{"compound": "reaction cyclo[CH(SiCl2)CHCHCHCH]* → cyclo[CH(SiCl)CHCHCHCH]* + Cl* on Si-terminated ZrSi2(021) (axes c < a < b)", "method": "harmonic transition-state theory on RPBE//rev-vdW-DF2", "log10 of the forward rate constant in s⁻¹ (200 °C)": 8.4, "log10 of the forward rate constant in s⁻¹ (300 °C)": 9.4, "log10 of the forward rate constant in s⁻¹ (400 °C)": 10.1, "log10 of the backward rate constant in s⁻¹ (300 °C, per site at unit coverages)": 4.5}
{"compound": "the reaction SiClF3* → SiF3* + Cl* on Co/Si-terminated CoSi(100)", "method": "harmonic transition-state theory on optB88-vdW//rev-vdW-DF2", "remark": "the same calculation in rev-vdW-DF2 missed its lab check on barriers; DFT didn't follow the whole path", "log10 of the forward rate constant in s⁻¹ (200 °C)": 7.7, "log10 of the forward rate constant in s⁻¹ (300 °C)": 8.4, "log10 of the forward rate constant in s⁻¹ (400 °C)": 9.0, "log10 of the backward rate constant in s⁻¹ (300 °C, per site at unit coverages)": -0.3, "log10 of the reaction probability per collision from the gas (300 °C)": -3.7}
{"compound": "reaction Ta((CH3)3CN)(N(CH3)2)3* + H* → Ta((CH3)3CN)(N(CH3)2)2* + HN(CH3)2* on Al-terminated Al3Ta(110)", "method": "harmonic transition-state theory on optB88-vdW//rev-vdW-DF2", "remark": "the same calculation in rev-vdW-DF2 missed its lab check on barriers", "log10 of the forward rate constant in s⁻¹ (200 °C, per site at unit coverages)": 2.0, "log10 of the forward rate constant in s⁻¹ (300 °C, per site at unit coverages)": 4.2, "log10 of the forward rate constant in s⁻¹ (400 °C, per site at unit coverages)": 5.7, "log10 of the backward rate constant in s⁻¹ (300 °C, per site at unit coverages)": -1.3}
{"compound": "reaction Mo(CH2CHCH2)Cp(CO)2* → Mo(cyclo[CCHCHCHCH])(CH2CHCH2)(CO)2* + H* on Mo(110) precovered with 1.7 CH2CHCH2 per nm²", "system": "A = 1.75 nm²", "method": "harmonic transition-state theory on RPBE//rev-vdW-DF2", "remark": "an adsorbed state may be short-lived; may be too fast, as any rise to the separated fragments isn't counted", "log10 of the forward rate constant in s⁻¹ (200 °C)": -1.2, "log10 of the forward rate constant in s⁻¹ (300 °C)": 1.2, "log10 of the forward rate constant in s⁻¹ (400 °C)": 2.9}
{"compound": "the reaction CH3C(N)NC(CH2)O* + O* → CH3C(N)NC(CH)O* + OH* on Cu(111)", "method": "harmonic transition-state theory on RPBE//rev-vdW-DF2", "log10 of the forward rate constant in s⁻¹ (200 °C, per site at unit coverages)": 2.5, "log10 of the forward rate constant in s⁻¹ (300 °C, per site at unit coverages)": 4.3, "log10 of the forward rate constant in s⁻¹ (400 °C, per site at unit coverages)": 5.7, "log10 of the backward rate constant in s⁻¹ (300 °C, per site at unit coverages)": 5.7}
{"compound": "reaction SiCl3F(a) → SiCl3(a) + F(a) on δ-Ni2Si(100), Ni termination, b < a < c axis convention", "method": "harmonic transition-state theory on optB88-vdW//rev-vdW-DF2", "remark": "the same calculation in rev-vdW-DF2 missed its lab check on barriers; only an estimate, as no saddle converged", "log10 of the forward rate constant in s⁻¹ (200 °C)": 2.4, "log10 of the forward rate constant in s⁻¹ (300 °C)": 4.2, "log10 of the forward rate constant in s⁻¹ (400 °C)": 5.6, "log10 of the backward rate constant in s⁻¹ (300 °C, per site at unit coverages)": 1.3, "log10 of the reaction probability per collision from the gas (300 °C)": -4.8}
{"compound": "dissociation of Ta(CH3)(NH3)Cl2* into Ta(CH3)(NH2)Cl2* and H* on N-terminated ε-TaN(10-11)", "method": "harmonic transition-state theory on r²SCAN+rVV10//rev-vdW-DF2", "remark": "the same calculation in rev-vdW-DF2 missed its lab check on barriers", "log10 of the forward rate constant in s⁻¹ (200 °C)": 6.9, "log10 of the forward rate constant in s⁻¹ (300 °C)": 8.0, "log10 of the forward rate constant in s⁻¹ (400 °C)": 8.8, "log10 of the backward rate constant in s⁻¹ (300 °C, per site at unit coverages)": -5.9}
{"compound": "CCHCCH2O* → CCHCCHO* + H* on Ru(10-11)", "method": "harmonic transition-state theory on r²SCAN+rVV10//rev-vdW-DF2", "remark": "the same calculation in rev-vdW-DF2 missed its lab check on barriers", "log10 of the forward rate constant in s⁻¹ (200 °C)": 10.5, "log10 of the forward rate constant in s⁻¹ (300 °C)": 11.0, "log10 of the forward rate constant in s⁻¹ (400 °C)": 11.4, "log10 of the backward rate constant in s⁻¹ (300 °C, per site at unit coverages)": 5.3}
{"compound": "SiH4* dissociation into SiH3* + H* on the Rh(111) surface at an acac coverage of 1.3 nm⁻²", "system": "1.57 nm² cell, acac: acetylacetonate", "method": "harmonic transition-state theory on optB88-vdW//rev-vdW-DF2", "remark": "the same calculation in rev-vdW-DF2 missed its lab check on clean surfaces' barriers; it may split as it lands; the path may rise further; only an estimate, as no saddle converged; further bonds break past the saddle", "log10 of the forward rate constant in s⁻¹ (200 °C)": 12.3, "log10 of the forward rate constant in s⁻¹ (300 °C)": 12.3, "log10 of the forward rate constant in s⁻¹ (400 °C)": 12.3}
{"compound": "reaction TiF4* + Si* → TiF3* + SiF* on Si-terminated C54-TiSi2(111)", "method": "harmonic transition-state theory on optB88-vdW//rev-vdW-DF2", "remark": "the same calculation in rev-vdW-DF2 missed its lab check on barriers; the surface itself rearranges; the saddle is only one stage's, and another may be higher; DFT didn't follow the whole path", "log10 of the forward rate constant in s⁻¹ (200 °C, per site at unit coverages)": 7.8, "log10 of the forward rate constant in s⁻¹ (300 °C, per site at unit coverages)": 8.6, "log10 of the forward rate constant in s⁻¹ (400 °C, per site at unit coverages)": 9.1}
{"compound": "reaction AlH(CH3)2Cl* + Ir(CO)3* → Al(CH3)2Cl* + IrH(CO)3* on the Al/Ir-terminated IrAl(110) surface", "method": "harmonic transition-state theory on RPBE//rev-vdW-DF2", "remark": "a bond is so stretched that an adsorbate may be little more than its pieces", "log10 of the forward rate constant in s⁻¹ (200 °C, per site at unit coverages)": 1.0, "log10 of the forward rate constant in s⁻¹ (300 °C, per site at unit coverages)": 3.1, "log10 of the forward rate constant in s⁻¹ (400 °C, per site at unit coverages)": 4.5}
{"compound": "the reaction Ir(CH2CHCH)* → Ir* + CH2CHCH* on Ir(211)", "method": "harmonic transition-state theory on rev-vdW-DF2", "remark": "this method missed its lab check on barriers", "log10 of the forward rate constant in s⁻¹ (200 °C)": 4.9, "log10 of the forward rate constant in s⁻¹ (300 °C)": 6.3, "log10 of the forward rate constant in s⁻¹ (400 °C)": 7.3, "log10 of the backward rate constant in s⁻¹ (300 °C, per site at unit coverages)": 7.1}
{"compound": "conversion of adsorbed RhCl3 and adsorbed hydrogen into adsorbed RhCl2 and adsorbed HCl on Al/Rh-terminated RhAl(110)", "method": "harmonic transition-state theory on optB88-vdW//rev-vdW-DF2", "remark": "the same calculation in rev-vdW-DF2 missed its lab check on barriers; only an estimate, as no saddle converged", "log10 of the forward rate constant in s⁻¹ (200 °C, per site at unit coverages)": 6.3, "log10 of the forward rate constant in s⁻¹ (300 °C, per site at unit coverages)": 7.5, "log10 of the forward rate constant in s⁻¹ (400 °C, per site at unit coverages)": 8.4, "log10 of the backward rate constant in s⁻¹ (300 °C, per site at unit coverages)": 11.0}
{"compound": "loss of one F atom from adsorbed SiH2F2 to the surface, forming SiH2F* and F*, on Si-terminated NbSi2(10-12)", "method": "harmonic transition-state theory on optB88-vdW//rev-vdW-DF2", "remark": "the same calculation in rev-vdW-DF2 missed its lab check on barriers", "log10 of the forward rate constant in s⁻¹ (200 °C)": 6.4, "log10 of the forward rate constant in s⁻¹ (300 °C)": 7.5, "log10 of the forward rate constant in s⁻¹ (400 °C)": 8.3, "log10 of the backward rate constant in s⁻¹ (300 °C, per site at unit coverages)": 7.0, "log10 of the reaction probability per collision from the gas (300 °C)": -3.4}
{"compound": "decomposition of surface-bound SiHOH to surface-bound OH and SiH on silicon-terminated tetragonal WSi2(112)", "method": "harmonic transition-state theory on r²SCAN+rVV10//rev-vdW-DF2", "remark": "the same calculation in rev-vdW-DF2 missed its lab check on barriers", "log10 of the forward rate constant in s⁻¹ (200 °C)": 7.6, "log10 of the forward rate constant in s⁻¹ (300 °C)": 8.5, "log10 of the forward rate constant in s⁻¹ (400 °C)": 9.1}
{"compound": "the reaction Ni(tmeda)Cl2* + Si* → Ni(tmeda)Cl* + SiCl* on Si-terminated NiSi2(111)", "system": "tmeda: tetramethylethylenediamine", "method": "harmonic transition-state theory on rev-vdW-DF2", "remark": "this method missed its lab check on barriers; further bonds break past the saddle", "log10 of the forward rate constant in s⁻¹ (200 °C, per site at unit coverages)": 5.1, "log10 of the forward rate constant in s⁻¹ (300 °C, per site at unit coverages)": 6.5, "log10 of the forward rate constant in s⁻¹ (400 °C, per site at unit coverages)": 7.4, "log10 of the backward rate constant in s⁻¹ (300 °C, per site at unit coverages)": -4.2}